First-principles data

Within optB88-vdW, a Pb substitutional on Mg in double perovskite MgLa2GeO6 (substitution level 1/4) is found to have a theoretical largest eigenvalue gap in the neighborhood of the Fermi level of 2.839 eV and a theoretical gap between the highest occupied and lowest unoccupied levels of 2.839 eV.
Within r2SCAN+rVV10, a Be substitutional on B in BaB2VO6 (space group R-3, #148) (substitution level 1/8) is found to have a total spin moment ms of the cell of 3 Bohr magnetons and a largest atomic spin magnetic moment of 0.791 Bohr magnetons.